Simulation summary

Compound & Symmetry & Case & Theory & Result \\
\hline
B$_4$Mn$_5$Y$_2$ & Fmmm & - & r²SCAN & interband ε$_2$ at 3 eV 14; interband ε$_2$ at 5 eV 8.3 \\
C$_{22}$H$_{22}$CoN$_4$O$_6$ & P$\bar{1}$ & - & HSE06 & theoretical band-gap energy 3.21 eV \\
F$_9$K$_3$Mg$_2$Mn & P$\bar{3}$m1 & - & r2SCAN+U & theoretical band-gap energy 4.75 eV \\
AuSSe$_2$SrY & Cmcm & - & r2SCAN shifted to the HSE06 gap & refractive index extrapolated to infinite wavelength 2.66; optical dielectric constant 7.09; RI at 589 nm 2.95; zero-frequency electronic birefringence Δn(0) 0.018; birefringence at 589 nm 0.079; direct absorption onset at α = 1 μm⁻¹ 2.27 eV \\
Rb2CdP2O6 & R-3m & - & r2SCAN shifted to the HSE06 gap & refractive index extrapolated to infinite wavelength 1.70; optical dielectric constant 2.91; RI at 589 nm 1.72; zero-frequency electronic birefringence Δn(0) 0.001; birefringence at 589 nm 0.006; Abbe's number 51 \\
CaLa$_6$Sc & P4/mmm & - & r²SCAN & resistivity × MFP, worst axis 52.4 ×10⁻¹⁶ Ω m² \\
C24H22CuN4O4 & P-1 & - & r2SCAN+rVV10 & hole mass 5° off the (010) normal 1.9 m_e; hole mass 3° off the a-axis 4.7 m_e \\
silver tellurate (Ag$_2$TeO$_4$) & C2/m & - & r²SCAN & density of states at the Fermi energy 0.053 per eV per atom \\
C$_{10}$H$_{18}$O$_{10}$Sr & P$\bar{1}$ & - & r2SCAN+rVV10 & NN H–O separation 0.97 Å; NN H–C separation 1.09 Å; NN C–O separation 1.22 Å; NN Sr–O separation 2.46 Å \\
Br$_5$NaPbRb$_2$ & Cmc2$_1$ & - & r2SCAN+rVV10 & average volume per atom 34.4 Å³/atom \\
AlHfNi & P$\bar{6}$2m & - & r²SCAN & small-sphere absorption in water over the 400–700 nm range 12 μm²/μm³; small-sphere absorption in water over the 700–1350 nm range 3.7 μm²/μm³ \\
CoMnO$_6$Pt & P$\bar{3}$1c & - & r2SCAN+U & electronic density of states N(E$_F$) with SO coupling 0.37 per eV per atom \\
GeNbRh & P$\bar{6}$m2 & - & r²SCAN & resistivity × MFP, worst axis 44.1 ×10⁻¹⁶ Ω m² \\
SnTiV$_2$ & Ama2 & - & r²SCAN & enthalpy of formation -0.20 eV per atom \\
AuPdV & C2/c & - & r²SCAN & V-projected spin moment magnitude from a calculation with spin-orbit coupling 1.92 Bohr magnetons \\
N$_2$Zr$_3$ & R$\bar{3}$m & - & r²SCAN & V$_{zz}$ at the N nucleus -0.49 ×10²¹ V/m²; electric field gradient asymmetry η at the nitrogen nucleus 0.00; N NQCC (absolute value) 0.243 MHz; frequency of the uppermost N NQR line 0.182 MHz \\
Hf2Ti2C3 & C2/m & - & r²SCAN & reflectivity at 450 nm 43 %; reflectivity at 550 nm 42 %; reflectivity at 633 nm 42 %; reflectivity at 650 nm 43 % \\
AgGdSe$_2$ & I4$_1$md & - & r2SCAN+rVV10 & V$_{zz}$ at the Ag nucleus 3.64 ×10²¹ V/m²; electric field gradient asymmetry η at the silver nucleus 0.05; V$_{zz}$ at the Gd nucleus -1.86 ×10²¹ V/m²; electric field gradient asymmetry η at the gadolinium nucleus 0.68; Gd NQCC (absolute value) 57.2 MHz; frequency of the uppermost Gd NQR line 30.7 MHz \\
HO$_5$PSn & P$\bar{1}$ & - & r²SCAN & electron effective mass along a direction 17° from [111] 0.53 m_e; electron effective mass along a direction 13° from [01$\bar{1}$] 0.54 m_e; electron effective mass along a direction 10° from [1$\bar{1}$0] 0.59 m_e \\
DyInPt & P$\bar{6}$2m & - & r²SCAN & elastic constant C$_{11}$ 160 GPa; elastic constant C$_{12}$ 94.9 GPa; elastic constant C$_{13}$ 96.5 GPa; elastic constant C$_{33}$ 122 GPa; elastic constant C$_{44}$ 51.9 GPa \\
Cr$_4$FeNiS$_8$ & F$\bar{4}$3m & - & r²SCAN & d ln M/d ln V 0.57; bulk modulus B 92.3 GPa \\
CoNb2Se4S2 & C2/m & - & r2SCAN+rVV10 & V$_{zz}$ at the Co nucleus -5.41 ×10²¹ V/m²; electric field gradient asymmetry η at the cobalt nucleus 0.11; Co NQCC (absolute value) 54.9 MHz; frequency of the uppermost Co NQR line 11.8 MHz; V$_{zz}$ at the Nb nucleus 3.46 ×10²¹ V/m²; electric field gradient asymmetry η at the niobium nucleus 0.29 \\
CoGdSi$_3$ & I4mm & 155Gd Mössbauer parameters & r²SCAN & δ(Gd) relative to the SmPd$_3$ source 0.60 mm/s; Gd quadrupole coupling constant 1.80 mm/s; V$_{zz}$ at the Gd nucleus 4.09 ×10²¹ V/m²; electric field gradient asymmetry η at the gadolinium nucleus 0.00 \\
Ba6Sb2PN & P21/c & - & r2SCAN+rVV10 & m$_e$*[010] 0.55 m_e; conduction-band effective mass at 7° from the normal to the (001) plane 0.68 m_e; electron effective mass at 7° from the a axis 1.4 m_e \\
CuGaIrZn & I$\bar{4}$m2 & - & r²SCAN & average volume per atom 13.3 Å³/atom \\
Al$_4$Au$_2$Sc$_3$ & C2/m & - & r²SCAN & electronic density of states N(E$_F$) with SO coupling 0.55 per eV per atom \\
TcTiW & Cmcm & - & r²SCAN & reflectivity at 450 nm 57 %; reflectivity at 550 nm 57 %; reflectivity at 633 nm 58 %; reflectivity at 650 nm 57 % \\
BLaS$_3$ & C2/m & - & r²SCAN & average electron effective mass 0.99 m_e \\
Mn2CoInC & P4/mmm & - & r²SCAN & interband ε$_2$ at 0.5 eV 46; interband ε$_2$ at 0.75 eV 35; interband ε$_2$ at 1 eV 28; interband ε$_2$ at 1.25 eV 20; interband ε$_2$ at 1.5 eV 18; interband ε$_2$ at 2 eV 12 \\
Pd2CuZn & P4/mmm & - & r²SCAN & Cu NQCC (absolute value) 3.54 MHz; frequency of the uppermost Cu NQR line 1.77 MHz; V$_{zz}$ at the Zn nucleus -0.48 ×10²¹ V/m²; electric field gradient asymmetry η at the zinc nucleus 0.00; Zn NQCC (absolute value) 1.42 MHz; frequency of the uppermost Zn NQR line 0.426 MHz \\
FeIr$_4$Ti$_5$ & P4/mmm & - & r²SCAN & NN Ti–Fe separation 2.56 Å; NN Ti–Ir separation 2.68 Å \\
C$_6$H$_6$Br$_3$N & P2$_1$/m & - & r²SCAN & r2SCAN gap without SOC 3.80 eV \\